DFT results

Nb₂MoSi₂ in No. 127 | AM05 | density of states within about 0.4 eV of the Fermi level: 0.644 states/eV per atom
CoCuAl₂ in No. 225, Li-on-Cu substitution (Li_{Cu}), 1 in 8 | rev-vdW-DF2 | density of states within about 0.4 eV of the Fermi level: 0.510 states/eV per atom
RuPt₂Ni₂Al₅ in No. 99, neutral Pt vacancy defect (Vac_{Pt}) (next to 8 Al, 1 Ni, 4 Pt and 1 Ru), 40-atom cell | optB86b-vdW | density of states within about 0.4 eV of the Fermi level: 0.415 states/eV per atom
Cu3SbS4 in Pmn21, Si substituting for Cu (site 1 of 2), 1 in 12 | r2SCAN+SOC | density of states within about 0.4 eV of the Fermi level: 0.430 states/eV per atom